We ran ωB97M-V//ωB97X-D3(BJ) on the gas-phase dissociation MeSH → SMe + H (parent molecule: methanethiol) (remark: not checked against measurements) and found that its bond strength (BDE, 0 K) is 3.66 eV.
When complex of one Al atom on an Y site and one Y vacancy in Al<sub>2</sub>Y [Fd-3m, #227] is calculated with r²SCAN + transition-state theory with r²SCAN vibrations (remark: this method missed its lab check on diffusion in compounds), the log10 of the defect diffusion coefficient in cm²/s at 300 °C is -16.1.
We ran ωB97M-V with measured sublimation enthalpies on the reaction MoCp(CO)2(NO)(g) + 3 O2(g) → Mo(s) + 3 CO2(g) + HCN(g) + 3 CO(g) + 2 H2(g) (remark: this method missed its lab check) and found that its ΔH_298K for the reaction is -12.40 eV.
When a Ga atom (neighbours O at 1.86, 1.87 and 1.93 Å; nearest metal Zn at 3.03 Å; 1.75 Å from the defect) with the most spin in its sphere at an O vacancy (charge +1; the missing O was bonded to 2 Ga and 1 Zn; nearest metals Ga at 1.7 Å, Zn at 2.6 Å, Zn at 3.1 Å, Ga at 3.2 Å and Zn at 3.5 Å) in amorphous indium gallium zinc oxide with an atomic ratio of In:Ga:Zn = 1:3:6 is calculated with HSE06 on r²SCAN geometries (remark: a learned potential made the glass; this form is never the stable one in HSE06), the site-projected s spin magnetisation (PAW sphere) is 0.176 electrons, the p contribution to the atom's net spin in its projector augmented-wave (PAW) sphere is 0.128 electrons and the d spin density integrated over the atom's PAW sphere is 0.002 electrons.
We ran r²SCAN on a Zn atom (bonded to 4 O; 3.95 Å from the defect) at an O vacancy (charge 0; the missing O was bonded to 1 In and 3 Zn; nearest metals Zn at 1.7 Å, Zn at 1.9 Å, In at 2.2 Å, Zn at 2.4 Å and Zn at 3.1 Å) in indium zinc oxide (amorphous, 1 In per 3 Zn) (remark: not checked against measurements; a learned potential made the glass; it may ionize in a larger cell; with the core hole its sign may differ) and found that its initial-state chemical shift of the Zn 1s binding energy from its mean in the defect-free film is -0.17 eV and its Zn 1s binding energy shift in the initial-state approximation, relative to the same atom without the defect is 0.00 eV.
We ran HSE06 on Sn-for-B substitution in a suspended h-BN monolayer (remark: the conduction band edge is a weakly bound state; such values missed their lab check) and found that its donor ionization energy (1+/0) is 6.02 eV and its trap depth E<sub>c</sub> − E<sub>t</sub> (0/1-) is 3.12 eV.
We ran HSE06 ΔSCF on r²SCAN geometries on an O atom (neighbours Ga at 1.83 Å (which has 5 O), In at 2.11 Å (6 O), In at 2.13 Å (5 O)) in amorphous InGaZnO4 of low density (5.53 g/cm³) (defect-free, quenched sample 2) (remark: not checked against measurements; a learned potential made the glass) and found that its ΔBE(O 1s) relative to the O mean in the defect-free film is -0.49 eV.
We ran B2GP-PLYP-D3(BJ)//ωB97X-D3(BJ) on the electron-attachment-induced fragmentation of vapor-phase GeH<sub>3</sub>I into GeH<sub>3</sub>⁻ and neutral I (remark: not checked against measurements) and found that its thermochemical threshold at 0 K is 1.33 eV.
When Al-site In at an a+c mixed threading dislocation (TMD) in aluminum nitride [P6<sub>3</sub>mc, #186] (b = (1/3)⟨11-23⟩, u = [0001], gliding on (1-100), lowest-energy core of those found, linear defect density 1/(10.0 Å)) is calculated with HSE06 on r²SCAN geometries (remark: not checked against measurements), the lowest-formation-energy charge state in the dislocation core, E<sub>F</sub> at midgap is 0.00 e, the ground-state charge of the defect in bulk material away from the dislocation, E<sub>F</sub> at the middle of the band gap is 0.00 e and the core-site defect level (0/-2) above bulk E<sub>v</sub> is 3.59 eV.
When an O atom (bonded to 1 In and 3 Zn; 3.91 Å from the defect) at interstitial H (charge +1; as a hydroxyl; nearest metals Zn at 2.5 Å, Ga at 2.5 Å, In at 2.6 Å, Ga at 2.7 Å and In at 2.8 Å) in amorphous indium gallium zinc oxide with an atomic ratio of In:Ga:Zn = 2:1:1 is calculated with r²SCAN (remark: not checked against measurements; a learned potential made the glass; without the cell's charged background, about 0.2 eV higher per unit of positive charge; with the core hole its sign may differ), the initial-state chemical shift of the O 1s binding energy from its mean in the defect-free film is 0.62 eV and the O 1s binding energy shift in the initial-state approximation, relative to the same atom without the defect is 0.12 eV.
We ran r²SCAN ΔSCF on r²SCAN+rVV10 geometries on a C atom (in C7H11NZr; bonded to H, 2 C and Zr; one of 5 alike) of the adsorbed product of the step O-Zr(C5H5)(NMe2)2* + H → O-Zr(C5H5)(NMe2)* + HNMe2 (earlier: ZrCp(NMe2)3 binds at O-H and loses NMe2 as HNMe2) on SiO<sub>2</sub>(101) (α-cristobalite, single SiOH: 4.9 nm⁻²) (areal coverage of 0.61 per square nanometer) (remark: not checked against measurements; the product may have lower forms) and found that its core-level C 1s binding-energy shift (relative to C bonded to H, 2 C and Zr in gaseous ZrCp(NMe2)3) is -0.16 eV, its initial-state part of the C 1s shift (relative to C bonded to H, 2 C and Zr in gaseous ZrCp(NMe2)3) is 0.44 eV and its final-state (screening) part of the C 1s shift (relative to C bonded to H, 2 C and Zr in gaseous ZrCp(NMe2)3) is -0.60 eV.
We ran r²SCAN+rVV10//rev-vdW-DF2 on the Al(C<sub>2</sub>H<sub>5</sub>)<sub>3</sub>F + RhF<sub>5</sub> → Al(C<sub>2</sub>H<sub>5</sub>)<sub>2</sub>F + Rh(C<sub>2</sub>H<sub>5</sub>)F<sub>5</sub> reaction with all species adsorbed on Al/Rh-terminated RhAl(110) (remark: the same calculation in rev-vdW-DF2 missed its lab check; a bond is so stretched that an adsorbate may be little more than its pieces; the barrier may be far too high, as the path may not begin at the reactant's lowest pose; the path may not begin at the reactant's pose; only an estimate, as no saddle converged; a reactant or product has no intact minimum) and found that its activation barrier from reactants adsorbed at infinite separation is 2.27 eV.
When an In atom (with a share of the trapped electrons; neighbours O at 2.08, 2.22, 2.28 and 2.59 Å; nearest metal In at 2.84 Å; 2.0 Å from the defect) at an O vacancy (charge 0; the missing O was bonded to 3 In and 1 Ga; nearest metals In at 2.0 Å, In at 2.1 Å, In at 2.3 Å, Ga at 2.6 Å and In at 3.5 Å) in amorphous indium gallium zinc oxide with an atomic ratio of In:Ga:Zn = 5:1:3 is calculated with HSE06 on r²SCAN geometries (remark: such values missed their lab check, which had only other elements; a learned potential made the glass; it may ionize in a larger cell), the ¹¹⁵In quadrupole coupling C_Q (eQV_zz/h) is -403 MHz and the quadrupolar asymmetry parameter η<sub>Q</sub> is 0.59.
When the decomposition of adsorbed Mo(NH3)(CO)2 to adsorbed Mo(CO)2 and NH3 over the Mo/N-terminated (001) surface of β-Mo2N is calculated with rev-vdW-DF2 (remark: the surface itself rearranges), the molybdenum-nitrogen distance in the activated complex (bond being broken) is 4.40 Å, the magnitude of the TS imaginary frequency with the slab atoms held fixed is 91 cm^-1, the q<sub>Bader</sub>(ads) at the TS is -1.50 e and the zero-point vibrational energy correction to the forward reaction barrier is -0.08 eV.
When a free-standing HfO<sub>2</sub> slab (parent phase: monoclinic P21/c, orientation: (-111), cation layers: 8) (4 O removed per 44 Å² of each surface, with 2 F added in place of each) is calculated with LDA on r²SCAN+rVV10 geometries (remark: not checked against measurements), the surface energy γ (mean of both faces, relative to the crystal and free HF and H2O at 0 K) is -1.12 J/m^2, the E − E<sub>ref</sub> (ref.: bulk monoclinic P21/c with isolated HF and H<sub>2</sub>O at 0 K) is -190.2 meV per cation, the energy of the exchange reaction between the bare film and HF, evolving H<sub>2</sub>O, per O replaced by 2 F (negative if exothermic) is -1.708 eV and the magnitude of the vacuum potential step across the slab is 0.00 eV.
We ran rev-vdW-DF2//r²SCAN+rVV10 on the reaction HfCl4 → HfCl3* + Cl* (dissociative adsorption) on bare β-Ga<sub>2</sub>O<sub>3</sub>(010) surface (1.37 nm² surface cell) (remark: r2SCAN+rVV10 missed its lab check on barriers) and found that its activation energy with respect to the adsorbed reactant is 0.19 eV, its E<sub>TS</sub> relative to separated reactants is -3.17 eV and its E<sub>a</sub>,rev is 0.35 eV.
We ran r²SCAN+rVV10 with PBEsol's Born charges and ε∞ on rutile TiO2 with 1 In for Ti and 1 Cl for O in 8 formula units (lowest arrangement found, stress-free, space group Cm, the ideal rutile cell's axes a ≤ b, single domain at 0 K and fixed strain) (remark: this method missed its lab check; the cell is polar, so this may be a frozen ferroelectric's response; undoped rutile TiO2 comes out much too soft) and found that its effective dielectric constant along the a axis over a ±1 MV/cm field range is 97.7, its a-axis polarisation induced by a field of 1 MV/cm in the less polarisable sense is 7.95 μC/cm2, its energy-storage density W at E = 1 MV/cm (E ∥ a, stiffer sense) is 3.22 J/cm³, its ΔP<sub>a</sub> at E = 1 MV/cm (softer polarity) is 9.18 μC/cm2 and its energy stored per unit volume at 1 MV/cm along a, in the more easily polarised sense is 3.11 J/cm³.
We ran PBEsol (partly with r²SCAN force constants) + T-matrix and Boltzmann transport on Li at the Si position in β-silicon nitride (defects of charge -3 at 1×10²⁰ cm⁻³, 300 K, single-mode relaxation time approximation, no scattering by free electrons or holes) (remark: the same calculation in r2SCAN missed its lab check on dopants that give free carriers; the defect's scattering is probably a little low; this method makes the pure crystal's conductivity far too high) and found that its frequency at which the cumulative κ<sub>L</sub> reaches 50% of its total is 3.3 THz and its phonon mean free path at 50% cumulative thermal conductivity is 310 nm.
When rhombohedral InGaZnO<sub>4</sub> (R3m) with Tl substituting for 11.1% of the Ga (1.4×10²¹ dopants per cm³) (Ga/Zn layer-ordered crystal, periodic neutral dopants, pristine r2SCAN cell, no SOC) is calculated with LAK on r²SCAN geometries (remark: the same calculation in HSE06 missed its lab check), the theoretical Δ(E<sub>C</sub> − E<sub>V</sub>) on doping for the host-like band edges is -0.206 eV.
When the reaction SiH3CH3(g) → SiH2CH3* + H* (dissociative adsorption) at the two atoms of one dimer (bare Si and bare Si) on clean Si(001)-2x1, one C in the nearest non-bonded like site of the top layer (2.36 nm² surface cell) is calculated with transition-state theory on rev-vdW-DF2//r²SCAN+rVV10 (remark: r2SCAN+rVV10 missed its lab check on barriers), the log10 of the reaction rate per free site in s⁻¹ from the gas at 1 Torr and 400 °C is 2.8, the log10 of the reaction rate per free site in s⁻¹ from the gas at 1 Torr and 600 °C is 2.6, the log10 of the reaction rate per free site in s⁻¹ from the gas at 1 Torr and 800 °C is 2.5, the log10 of the reaction rate per free site in s⁻¹ from the gas at 1 Torr and 1000 °C is 2.5, the common logarithm of the rate constant in s⁻¹ for the adsorbed reactant to cross the barrier at 400 °C is 10.0 and the common logarithm of the rate constant in s⁻¹ for the adsorbed reactant to cross the barrier at 600 °C is 10.5.
When dissociation of adsorbed cyclo[C(C(CH)(CH<sub>3</sub>))CHCHC(CH<sub>3</sub>)CHCH] into cyclo[C(C(CH)(CH<sub>3</sub>))CHCHC(CH<sub>2</sub>)CHCH]* and H* on Ru(10-11) is calculated with r²SCAN+rVV10//rev-vdW-DF2 (remark: not checked against measurements), the energy change of the surface reaction, each species adsorbed on its own is -0.69 eV.
When (Be, Zr)-codoped w-AlN with Be on 4.17% and Zr on 4.17% of cation sites (cell and ions relaxed to zero stress, single Al<sub>44</sub>Be<sub>2</sub>Zr<sub>2</sub>N<sub>48</sub> SQS cell) is calculated with GGA-PBEsol (remark: not checked against measurements), the a lattice parameter is 3.126 Å and the lattice parameter c is 4.976 Å.
When the gas-phase ion-pair formation e⁻ + i-Si4H10 → SiH(SiH3)2⁻ + SiH3⁺ + e⁻ is calculated with B2GP-PLYP-D3(BJ)//ωB97X-D3(BJ) (remark: not checked against measurements), the thermochemical threshold at 0 K is 9.09 eV.
We ran r²SCAN on a near-interface Si dangling bond backed by three N, Si<sub>3</sub>N<sub>4</sub> on GaN(1-100) (5.0 Å into the amorphous Si3N4 from interface 2, total charge 0, reaction: Si• + H2 → Si-H + H) (remark: one path at one site in one model; the released atom ends up bonded, not free; an end point may not be fully relaxed; the bonds that change differ from those named; not checked against measurements) and found that its energy change from the isolated neutral dangling bond and gaseous H<sub>2</sub> to the initial state is 0.63 eV and its ΔE of reaction, isolated reactants to isolated products is 0.90 eV.